Calculated properties

crystal	space group	case	theory	remark	result
tetragonal BiY$_{2}$O$_{2}$	I4/mmm	crystal structure from r2SCAN	HSE06 + Boltzmann transport with a constant mean free path	the same calculation in r2SCAN missed its lab check; may not be converged; so anisotropic that a polycrystal's value can lie far from the mean; numerically unsure, as it hardly conducts in one direction	low-field Hall coefficient R$_{0}$ for H ∥ a at T = 295 K -4.91 ×10⁻¹⁰ m³/C; low-field ordinary Hall coefficient R$_{H}$ at 295 K for B ∥ c 0.009 ×10⁻¹⁰ m³/C; direction-averaged ordinary low-field Hall coefficient R$_{H}$ at 295 K (negative for electrons) -3.27 ×10⁻¹⁰ m³/C
tetragonal In$_{2}$Au$_{4}$Rb	I4/mcm	crystal structure from r2SCAN	LAK + Boltzmann transport with a constant mean free path	the same calculation in r2SCAN missed its lab check; the mean Hall coefficient's sign depends on the scattering that is assumed; so anisotropic that a polycrystal's value can lie far from the mean	low-field Hall coefficient R$_{0}$ for H ∥ a at T = 295 K -6.70 ×10⁻¹⁰ m³/C; low-field ordinary Hall coefficient R$_{H}$ at 295 K for B ∥ c 0.928 ×10⁻¹⁰ m³/C; direction-averaged ordinary low-field Hall coefficient R$_{H}$ at 295 K (negative for electrons) -4.16 ×10⁻¹⁰ m³/C
tetragonal Rh$_{2}$LaGe$_{2}$	I4/mmm	crystal structure from r2SCAN	LAK + Boltzmann transport with a constant mean free path	the same calculation in r2SCAN missed its lab check; a component's sign depends on the scattering that is assumed; so anisotropic that a polycrystal's value can lie far from the mean	low-field Hall coefficient R$_{0}$ for H ∥ a at T = 295 K 3.44 ×10⁻¹⁰ m³/C; low-field ordinary Hall coefficient R$_{H}$ at 295 K for B ∥ c -5.12 ×10⁻¹⁰ m³/C; direction-averaged ordinary low-field Hall coefficient R$_{H}$ at 295 K (negative for electrons) 0.590 ×10⁻¹⁰ m³/C
orthorhombic Sn$_{5}$La$_{3}$	Cmcm	structure optimized with r2SCAN, axes chosen so that c > a > b	r2SCAN + spin-orbit coupling + Boltzmann transport with a constant mean free path	the same calculation in r2SCAN missed its lab check	low-field Hall coefficient R$_{0}$ for H ∥ a at T = 295 K -7.34 ×10⁻¹⁰ m³/C; ordinary Hall coefficient R$_{0}$ at 295 K in a weak field parallel to b (negative for electron-like carriers) -8.12 ×10⁻¹⁰ m³/C; low-field ordinary Hall coefficient R$_{H}$ at 295 K for B ∥ c -2.52 ×10⁻¹⁰ m³/C; direction-averaged ordinary low-field Hall coefficient R$_{H}$ at 295 K (negative for electrons) -5.99 ×10⁻¹⁰ m³/C
β-AgMgSb	-	crystal structure from r2SCAN	r2SCAN + spin-orbit coupling + Boltzmann transport with a constant mean free path	the same calculation in r2SCAN missed its lab check	low-field Hall coefficient R$_{0}$ for H ∥ a at T = 295 K 12.7 ×10⁻¹⁰ m³/C; low-field ordinary Hall coefficient R$_{H}$ at 295 K for B ∥ c -2.24 ×10⁻¹⁰ m³/C; direction-averaged ordinary low-field Hall coefficient R$_{H}$ at 295 K (negative for electrons) 7.75 ×10⁻¹⁰ m³/C
B2 MgLu	-	crystal structure from r2SCAN	PBEsol + Boltzmann transport with a constant mean free path	the same calculation in r2SCAN missed its lab check; the mean Hall coefficient's sign depends on the scattering that is assumed	ordinary R$_{H}$ at 295 K (low-field limit, negative if electron-like) 0.908 ×10⁻¹⁰ m³/C
tetragonal BiBa$_{2}$	I4/mmm	crystal structure from r2SCAN	r2SCAN + spin-orbit coupling + Boltzmann transport with a constant mean free path	the same calculation in r2SCAN missed its lab check; without dispersion, so weakly bound layers or chains may lie too far apart; the mean Hall coefficient's sign depends on the scattering that is assumed; so anisotropic that a polycrystal's value can lie far from the mean	low-field Hall coefficient R$_{0}$ for H ∥ a at T = 295 K -31.3 ×10⁻¹⁰ m³/C; low-field ordinary Hall coefficient R$_{H}$ at 295 K for B ∥ c -1.87 ×10⁻¹⁰ m³/C; direction-averaged ordinary low-field Hall coefficient R$_{H}$ at 295 K (negative for electrons) -21.5 ×10⁻¹⁰ m³/C
hexagonal Zn$_{4}$NaSb$_{3}$	P6$_{3}$/mmc	crystal structure from r2SCAN	r2SCAN + Boltzmann transport with a constant mean free path	this method missed its lab check; its Fermi surface is small, so slight doping could change this greatly; it has a gap, or nearly one, in some functional, so may be no metal; the mean Hall coefficient's sign depends on the scattering that is assumed; may not be converged; so anisotropic that a polycrystal's value can lie far from the mean	low-field Hall coefficient R$_{0}$ for H ∥ a at T = 295 K 222 ×10⁻¹⁰ m³/C; low-field ordinary Hall coefficient R$_{H}$ at 295 K for B ∥ c 95.9 ×10⁻¹⁰ m³/C; direction-averaged ordinary low-field Hall coefficient R$_{H}$ at 295 K (negative for electrons) 180 ×10⁻¹⁰ m³/C